Q: What does r²SCAN give for an O atom (neighbours Ga at 1.85 Å (which has 4 O), Ga at 1.92 Å (4 O), Zn at 1.96 Å (4 O); 2.76 Å from the defect) at an O vacancy (charge 0; the missing O was bonded to 2 Ga and 1 Zn; nearest metals Zn at 1.5 Å, Ga at 1.9 Å, Ga at 2.4 Å, Zn at 3.2 Å and Zn at 3.4 Å) in amorphous Ga-Zn oxide (Ga:Zn = 1:2) (remark: not checked against measurements; a learned potential made the glass; with the core hole its sign may differ)?
A: The initial-state ΔBE(O 1s) vs. the O mean in the defect-free film is 0.44 eV and the defect-induced initial-state shift in the O 1s binding energy of the same atom is 0.50 eV.

Task: estimate the r²SCAN+rVV10 result for an isolated ZnO(0001) slab of 7 cation planes built from the P6_3mc wurtzite phase (2×2 cell, with 2 × (OH⁻ added on the positive face and H⁺ added on the negative face), doped with 1 In for Zn and 1 N for O per 36 Å² cell, dopants in the outermost cation layer at the polarization's positive face) (remark: not checked against measurements).
Answer: mean Δ bond vector, doped vs undoped, cation layer 1 from the positive end of the polarization 0.30 Å, mean Δ bond vector, doped vs undoped, cation layer 2 from the positive end of the polarization 0.07 Å, mean Δ bond vector, doped vs undoped, cation layer 3 from the positive end of the polarization 0.02 Å, mean Δ bond vector, doped vs undoped, cation layer 4 from the positive end of the polarization 0.01 Å, mean Δ bond vector, doped vs undoped, cation layer 5 from the positive end of the polarization 0.01 Å and mean Δ bond vector, doped vs undoped, cation layer 6 from the positive end of the polarization 0.00 Å

Task: estimate the G0W0@ωB97X-D3(BJ)//ωB97X-D3(BJ) result for gaseous Zr(MeCp)2(OMe) (name: methoxobis(methylcyclopentadienyl)zirconium) (remark: not checked against measurements).
Answer: binding energy of the occupied level numbered 7 from the HOMO, degenerate sets counted once 10.1 eV, binding energy of the occupied level numbered 8 from the HOMO, degenerate sets counted once 12.2 eV, binding energy of the occupied level numbered 9 from the HOMO, degenerate sets counted once 12.3 eV, binding energy of the occupied level numbered 10 from the HOMO, degenerate sets counted once 12.6 eV, binding energy of the occupied level numbered 11 from the HOMO, degenerate sets counted once 13.1 eV and binding energy of the occupied level numbered 12 from the HOMO, degenerate sets counted once 13.4 eV

Task: estimate the RPBE on rescaled r²SCAN geometries result for B trapped at a vacancy of Mo in Mo2C in Pbcn (remark: not checked against measurements).
Answer: log₁₀ c_v for 50% B trapping at 100 °C (c_v in vacancies per host atom) -11.4, log₁₀ c_v for 50% B trapping at 400 °C (c_v in vacancies per host atom) -6.7 and log₁₀ c_v for 50% B trapping at 800 °C (c_v in vacancies per host atom) -4.5

Q: What does r²SCAN give for a vacancy of N in BN in F-43m (net spin 0 μB at charge +1 and 1 μB at charge 0) (remark: such values missed their lab check)?
A: The FWHM at 0 K of the luminescence from hole capture by a centre of charge 0 is 0.74 eV.

Task: estimate the PBE0-D3(BJ)/SMD//B3LYP-D4 result for aqueous-phase Si–O bond scission in the SiO2 model cluster SiF3-OSiH3 by H2O with the assistance of F⁻ (3 further explicit waters, etchant at 1 mol/L, an alternative to the lowest path found, associative path) (remark: this method missed its lab check; rough, as a constrained structure stands in for a saddle).
Answer: ΔG‡ at 25 °C (maximum rise in G from the reactants or any prior minimum) 38.6 kJ mol⁻¹

Q: What does ωB97M-V without VV10//ωB97X-D3(BJ) give for gaseous YCl2(NHtBu) (name: (tert-butylamido)dichloroyttrium)?
A: The μ_tot is 3.51 D.

Q: What does RPBE give for diffusion of the pair of substitutional S and a vacancy on Si sites along the Σ5 (310)[001] symmetric tilt grain boundary in fluorite NiSi2 (remark: not checked against measurements; a lower path may exist)?
A: The migration barrier E_m, [001] direction is 1.43 eV, the migration barrier E_m, [1-30] direction is 1.88 eV, the lowest-direction migration energy relative to bulk is 0.07 eV and the migration barrier in the easiest direction minus the bulk's, plus the segregation energy is -0.89 eV.

Q: What does HSE06 ΔSCF on r²SCAN geometries give for an In atom (with a share of the trapped electrons; neighbours O at 2.11, 2.13, 2.18, 2.42 and 2.43 Å; nearest metal Ga at 2.63 Å; 3.1 Å from the defect) at interstitial H (charge -1; as a hydroxyl; nearest metals Ga at 2.5 Å, Ga at 2.5 Å, Ga at 2.6 Å, Ga at 2.6 Å and Ga at 2.9 Å) in amorphous In-Ga mixed oxide with a molar In-to-Ga ratio of 1:5 (remark: not checked against measurements; a learned potential made the glass; metals trap two of the electrons, and in HSE06 such forms are almost never as stable as charge +1; includes a lasting rearrangement of the glass; without the cell's charged background, about 0.2 eV higher per unit of positive charge)?
A: The In 3d XPS binding energy shift vs. the mean over In atoms in the defect-free film is -0.54 eV.

Q: What does rev-vdW-DF2 give for substitutional Zr at a site 1.8 Å below the Cu(100) surface?
A: The perpendicular height of zirconium measured from the outermost atoms of the clean surface is -1.61 Å, the distance of Zr from the ideal lattice position is 0.15 Å, the distance between Zr and the closest Cu atom is 2.60 Å, the Bader charge on Zr is 1.36 e and the largest shift in a host atom's position is 0.25 Å.

Task: estimate the BEEF-vdW on rev-vdW-DF2 geometries result for an ordered monolayer of the amine C8H19N (R-NH2 → RNH2*, R = octyl) on bare WC(0001), ending in W (remark: not checked against measurements; a small difference, which magnifies errors).
Answer: reaction energy ΔE_r per molecule inserted into the monolayer (from 3.90 to 4.55 molecules/nm², negative if downhill) -1.8 eV and reaction energy ΔE_r per molecule inserted into the monolayer (from 4.55 to 5.47 molecules/nm², negative if downhill) 0.4 eV

Task: estimate the HSE result for interstitial Mn in MgO in Fm-3m (in the lowest form on its migration path) (remark: a rival form or path lies close; not checked against measurements).
Answer: relaxation volume in charge state +2 with the Fermi level at the valence band maximum 27.6 Å^3 and V_rel (q = +2, E_F = CBM) 48.3 Å^3